{"compound": "a W vacancy near the interface of amorphous Al2O3 on monolayer WSe2", "system": "3.2 Å into the monolayer WSe2 from interface 2, at a site bonded to 6 Se", "method": "HSE06+D3(BJ)", "remark": "one site in one model; a metastable level; includes a wider rearrangement of the stack; the carrier is trapped on other atoms nearby; not converged with the cell's size; a broken-symmetry spin state; this method missed its lab check; includes rebonding", "vertical level for charge -2 → -3 above the VBM of monolayer WSe2 [eV]": 1.83, "Franck-Condon relaxation energy in charge state -3 after the vertical transition from -2 [eV]": 0.84, "vertical level for charge -3 → -2 above the VBM of monolayer WSe2 [eV]": 1.15, "mass-weighted displacement ΔQ between charge states -2 and -3 [amu^½ Å]": 8.6}